Simulation summary

When Sc_Cd in Cd4 S1 Se2 Te1 (space group I-42m) is calculated with a hydrogen-like model (on r²SCAN+rVV10's band mass) (remark: a hydrogen-like estimate), the donor level below the CBM (HSE06) is 0.02 eV and the depth of the deepest CTL from the closest band edge (HSE06 hybrid functional) is 0.02 eV. We ran the study of a defect in HSE06 (with r²SCAN's lattice and size correction) on F_O in fluorite ceria and found that its donor level below the CBM (HSE06) is 0.54 eV and its depth of the deepest CTL from the closest band edge (HSE06 hybrid functional) is 0.54 eV. We ran the study of a defect in HSE06 (with r²SCAN+rVV10's lattice and size correction) on F_i in mercury cadmium telluride Hg3CdTe4 (space group P-43m) and found that its donor level below the CBM (HSE06) is 0.02 eV, its EA − E_VBM of the defect (HSE06) is 0.32 eV and its depth of the deepest CTL from the closest band edge (HSE06 hybrid functional) is 0.02 eV. When Er on Zr's site in Er4Zr3O12 (space group P-1) is calculated with the study of a defect in HSE06 (with r²SCAN's lattice and size correction) (remark: 4f levels left out), the donor level below the CBM (HSE06) is 4.86 eV, the EA − E_VBM of the defect (HSE06) is 1.02 eV and the depth of the deepest CTL from the closest band edge (HSE06 hybrid functional) is 1.02 eV. We ran the study of a defect in HSE06 (with r²SCAN's lattice and size correction) on interstitial Ti in Sc2TiO5 (space group Cmc21) and found that its donor level below the CBM (HSE06) is 0.87 eV and its depth of the deepest CTL from the closest band edge (HSE06 hybrid functional) is 2.33 eV. When W on Sc's site in ScSb3Te6 (space group R-3m) is calculated with the study of a defect in HSE06 (with r²SCAN+rVV10's lattice and size correction), the donor level below the CBM (HSE06) is 0.86 eV and the depth of the deepest CTL from the closest band edge (HSE06 hybrid functional) is 0.16 eV. We ran a hydrogen-like model (on r²SCAN's band mass) on W_Sc in yttrium scandium nitride YSc5N6 (space group C2/m) (remark: a hydrogen-like estimate) and found that its donor level below the CBM (HSE06) is 0.00 eV and its depth of the deepest CTL from the closest band edge (HSE06 hybrid functional) is 0.01 eV. We ran the study of a defect in HSE06 (with r²SCAN's lattice and size correction) on Si_Be in Be1 Cd1 P4 Si2 (space group I-4) and found that its donor level below the CBM (HSE06) is 0.40 eV and its depth of the deepest CTL from the closest band edge (HSE06 hybrid functional) is 0.79 eV. When Ge_Bi in bismuth molybdenum oxide Bi14MoO24 (space group P1) is calculated with the study of a defect in HSE06 (with r²SCAN's lattice and size correction), the donor level below the CBM (HSE06) is 1.21 eV, the EA − E_VBM of the defect (HSE06) is 2.70 eV and the depth of the deepest CTL from the closest band edge (HSE06 hybrid functional) is 1.21 eV. We ran the study of a defect in HSE06 (with r²SCAN's lattice and size correction) on interstitial Mg in PtSi64 (space group R-3m) and found that its donor level below the CBM (HSE06) is 0.43 eV and its depth of the deepest CTL from the closest band edge (HSE06 hybrid functional) is 0.41 eV. When Te vacancy in skippenite (Bi2TeSe2) (space group R-3m) is calculated with the study of a defect in HSE06 (with r²SCAN+rVV10's lattice and size correction), the donor level below the CBM (HSE06) is 0.36 eV and the depth of the deepest CTL from the closest band edge (HSE06 hybrid functional) is 0.36 eV. We ran the study of a defect in HSE06 (with r²SCAN+rVV10's lattice and size correction) on v_Nd in Nd1 Sb3 Se6 (space group P21/m) (remark: 4f levels left out) and found that its donor level below the CBM (HSE06) is 1.08 eV, its EA − E_VBM of the defect (HSE06) is 0.06 eV and its depth of the deepest CTL from the closest band edge (HSE06 hybrid functional) is 0.36 eV.